First-principles data

When Hf(NH2)Cl(ads) → Hf(NH2)(ads) + Cl(ads) on HfN(100) with mixed Hf/N termination is calculated with rev-vdW-DF2 (remark: the program warned about an electronic state), the Hf–Cl distance in the transition state, breaking bond is 3.84 Å, the absolute value of the transition-state imaginary frequency, frozen slab is 58 cm-1, the Bader charge on the adsorbate in the transition state (net) is -0.61 e and the change in forward activation energy on including zero-point energy is -0.01 eV.